Simulation summary

compound & space group & case & method & remark & result \\
\hline
tetragonal MgCdIr₂Rh₂Al₂ & P4̄m2 & - & LDA & doubtful & electronic DOS in a window of about ±0.4 eV centered on the Fermi energy 0.376 states/eV per atom \\
tetragonal Ca₂AgIn₈ intermetallic & P4/mmm & V_In⁰ center (site 2 of 3), 33-atom supercell & LDA & - & electronic DOS in a window of about ±0.4 eV centered on the Fermi energy 0.446 states/eV per atom \\
tetragonal Ba₂Nb₅O₉ (barium niobium oxide) & P4/mmm & Hf_Nb center (4-fold site), 10% Hf-doped & LDA & - & electronic DOS in a window of about ±0.4 eV centered on the Fermi energy 0.252 states/eV per atom \\
Y₃Pt₂Ni intermetallic & - & slab cut parallel to the (110) plane, around 12 Å thick, {110} surface in the parent cubic setting, substitutional Ir on the outermost Pt sites & HSE03 & - & work function 3.35 eV \\
triclinic Co₉PdB₄P₂ & P1 & short dopant–dopant distance & SOGGA & doubtful: it includes the strain energy of another functional's geometry & pair interaction energy (negative = attractive) -0.647 eV \\
Zr2TiGa2 & C2/m & Mo substituting for Ti, 1 in 7 & PET-OMat-S (machine-learned potential) & - & substitution energy E_sub 0.43 eV \\
half-Heusler MgNiSb & - & - & LDA+SOC & - & electronic DOS in a window of about ±0.4 eV centered on the Fermi energy 0.478 states/eV per atom \\
tetragonal TiPtNiZn intermetallic & I4̄m2 & - & GGA-PBEsol & - & average Fermi velocity 1.542 10⁵ m/s; polycrystalline shear modulus in the Voigt-Reuss-Hill approximation 66.38 GPa; E_VRH 179.1 GPa; single-crystal elastic constant C11 227.9 GPa; single-crystal elastic constant C12 185.5 GPa; single-crystal elastic constant C13 167.9 GPa \\
rhombohedral Ba₂Pt₆GaAs (barium platinum gallium arsenide) & R3̄m & Gaᵢ⁰ center, 30-atom simulation cell, with respect to the elemental phases & r²SCAN & - & ΔE_f 0.88 eV \\
beta-Mg₂P₂O₇ & - & - & GGA-PBEsol & - & conduction-band effective mass 0.46 m_0 \\
rhombohedral La₂CuSi (lanthanum copper silicide) & R3m & (112̄0) face, film thickness 6.3 Å & PET-OMAD-S (machine-learned potential) & - & surface energy σ 0.98 J m-2 \\
tetragonal SrCo₂N₂ (strontium cobalt nitride) & I4/mcm & - & r2SCAN+rVV10 & - & volume per atom 14.7 A^3/atom \\
Sc4ZrRu5 & P4/mmm & (101) surface, 12.5 Å film & MS1 & doubtful: it includes the strain energy of another functional's geometry & surface energy σ 2.43 J m-2 \\
trigonal Ga₈Se₅S₃ & P3m1 & Ge_Ga center (site 2 of 8), 1 out of 24 & r2SCAN+D3(BJ) & - & cell length a 3.702 Å; lattice constant c 31.70 Å; avg. dopant–NN distance (4 neighbors) 2.470 Å; relative change in volume per atom 0.425 % \\
Ge18S18AsSe17 & - & sheet & GGA-PBEsol & - & electronic DOS in a window of about ±0.4 eV centered on the Fermi energy 0.255 states/eV per atom \\
orthorhombic MoPd₅Cu₂ intermetallic & Fmmm & - & r2SCAN+SOC & - & calculated electronic band gap 0.00 eV \\